First-principles data

formula  space group  system  theory  remark  vacuum work function [eV]  measured
(110) orthorhombic LaNiAu2 surface  Cmcm  11.5 Å film  r2SCAN+rVV10  -  4.44  -
(110) cubic YRhPdIn surface  F-43m  9.4 Å film  PBEsol  -  3.70  -
(001) orthorhombic ScGaAl surface  Pnma  7.9 Å film  BEEF-vdW  -  3.54  -
Pd4Au  Immm  (001) surface, 20.8 Å film  r2SCAN  -  4.93  -
(110) tetragonal Au2AgZn surface  P4/mmm  6.3 Å film  PBEsol  doubtful  4.65  -
(110) tetragonal RhPd8 surface  I4/mmm  5.8 Å film  PBEsol  -  5.22  -
(11-20) hexagonal RuNi2Cu surface  P-6m2  7.7 Å film  r2SCAN  -  4.58  -
(100) orthorhombic Rb2VCl3F surface  Immm  10.5 Å film  PBEsol  not the ground state  2.20  -
(100) orthorhombic Ir5Pt surface  Cmmm  5.8 Å film  vdW-DF-cx  -  5.44  -
Nb4RhPt3  P4/mmm  (110) surface, 3.9 Å film  r2SCAN  -  4.25  -
Mo5Ir4Ni  P4/mmm  (110) surface, 7.7 Å film  HSE06  -  4.63  -
Ag2CuAl2  Imm2  (010) surface, 7.5 Å film  HSE06  -  4.14  -
(100) tetragonal MgLaAgSi2 surface  I-4m2  6.4 Å film  HSE06  -  3.89  -
(001) tetragonal GdNi4As2 surface  P4_2/mnm  9.3 Å film  r2SCAN  -  4.12  -
(010) orthorhombic Mg4La2PtPd surface  Amm2  10.7 Å film  r2SCAN+D3(BJ)+SOC  -  3.22  -
IrAuSn4  P4/mmm  (101) surface, 15.0 Å film  HSE06  -  4.21  -
AgIn5  -  (110) thin film, about 9 Å thick  vdW-DF2  -  3.92  -
Hf4AuZnC2  P-6m2  (11-20) surface, 8.1 Å film  vdW-DF3-opt2  -  3.75  -
Mg3Si2  P43212  (100) surface, 7.8 Å film  MS-PBEl  -  3.74  -
Ti6RuFe  -  (100) thin film, about 11 Å thick ({110} on the underlying tetragonal axes), with Ni for the outermost Fe  HISS  -  4.18  -
TiNiSi2  -  (100) thin film, about 11 Å thick (on the ordered crystal's own axes), with Zr for the outermost Ti  HSE06  -  4.15  -
(10-10) hexagonal CaPtAl surface  P-62m  17.8 Å film  PBEsol  -  2.80  -
Ta4Rh5  -  (100) film, about 8 Å thick ({110} on the underlying cubic axes), with Cu for the outermost Rh  r2SCAN  -  4.29  -
(010) orthorhombic La2RuFeSi4 surface  Amm2  4.2 Å film  HSE06  -  3.64  -
(110) cubic CaScZnGa surface  F-43m  9.7 Å film  r2SCAN  -  3.20  -
(110) cubic ZrRuFeSn surface  F-43m  11.1 Å film  r2SCAN  doubtful  4.13  -
Au2Al  -  (110) thin film, about 10 Å thick, with Cu for the outermost Au  r2SCAN  -  4.52  -
(001) cubic Nb4InTe4Se4 surface  F-43m  5.5 Å film  r2SCAN+D3(BJ)-ATM  -  4.90  -
(001) NaCl-type thorium nitride surface  -  10.2 Å film  HISS  -  2.65  ThN (Fm-3m): work function 3.1 eV
(001) tetragonal Hf5C4N surface  I4/m  9.2 Å film  optPBE-vdW  -  3.69  -
(110) tetragonal PdNi2Al3 surface  P4/mmm  4.1 Å film  HSE03  -  4.80  -
MgZr2  -  (10-11) thin film, about 14 Å thick, with Cd for the outermost Mg  LDA  -  4.20  -